La2NiAs in Pnma; LDA; D(E) averaged from about 0.4 eV below to about 0.4 eV above EF: 0.792 states/eV per atom
trigonal Al₃Hf₂Mn₄ in No. 164, no spin; LDA; D(E) averaged from about 0.4 eV below to about 0.4 eV above EF: 1.253 states/eV per atom
cubic Cu₆O₈Zn in No. 225; GGA-PBEsol; D(E) averaged from about 0.4 eV below to about 0.4 eV above EF: 0.473 states/eV per atom
V5S4Se6 in P3m1; LDA; D(E) averaged from about 0.4 eV below to about 0.4 eV above EF: 0.671 states/eV per atom
orthorhombic CrMoNi₁₂Pt₂ in No. 65; r²SCAN; D(E) averaged from about 0.4 eV below to about 0.4 eV above EF: 1.274 states/eV per atom; electron spin polarization in an energy window around EF: -20.69 %; largest local spin magnetic moment μ_spin: 2.704 μB
tetragonal In₂PdRh in No. 123, started as P4/mmm (form 1); HSE; D(E) averaged from about 0.4 eV below to about 0.4 eV above EF: 0.338 states/eV per atom
trigonal Mo₃Se₃Te₅V in No. 156, at 3 GPa; rev-vdW-DF2; D(E) averaged from about 0.4 eV below to about 0.4 eV above EF: 0.232 states/eV per atom; electron spin polarization in an energy window around EF: -15.42 %; largest local spin magnetic moment μ_spin: 0.777 μB
tetragonal AuCo₃N in No. 115; r²SCAN (remark: not the ground state); D(E) averaged from about 0.4 eV below to about 0.4 eV above EF: 0.993 states/eV per atom; largest local spin magnetic moment μ_spin: 1.592 μB
hexagonal Al₃Nb₂Ni in No. 194, +2.4% biaxial strain in the (10-10) plane, other dimensions held; GGA-PBEsol; D(E) averaged from about 0.4 eV below to about 0.4 eV above EF: 0.532 states/eV per atom; energy difference ΔE with respect to the unstrained lattice: 20.02 meV/atom; average of the two in-plane principal stresses (tension taken as positive): 8.928 GPa
Co5Pt6 in Immm; LDA; D(E) averaged from about 0.4 eV below to about 0.4 eV above EF: 1.377 states/eV per atom; electron spin polarization in an energy window around EF: -40.05 %; largest local spin magnetic moment μ_spin: 1.825 μB
hexagonal Co₃GeNb₂ in No. 194; BEEF-vdW; D(E) averaged from about 0.4 eV below to about 0.4 eV above EF: 1.176 states/eV per atom
orthorhombic As₄Co₄Y₃ in No. 71; LDA; D(E) averaged from about 0.4 eV below to about 0.4 eV above EF: 0.761 states/eV per atom
GaAl5N5Sb in P3m1, +1.5% biaxial strain in the (0001) plane; r2SCAN+rVV10; D(E) averaged from about 0.4 eV below to about 0.4 eV above EF: 0.093 states/eV per atom; energy difference ΔE with respect to the unstrained lattice: 6.617 meV/atom; average of the two in-plane principal stresses (tension taken as positive): 5.434 GPa
monoclinic Ni₈RhV₂ in No. 12; v2-sregTM; D(E) averaged from about 0.4 eV below to about 0.4 eV above EF: 1.164 states/eV per atom
monoclinic Au₈Pb₂Sb in No. 12; GGA-PBEsol; D(E) averaged from about 0.4 eV below to about 0.4 eV above EF: 0.340 states/eV per atom
orthorhombic Al₅Fe₆Ga in No. 65, no spin; vdW-DF-C09; D(E) averaged from about 0.4 eV below to about 0.4 eV above EF: 1.367 states/eV per atom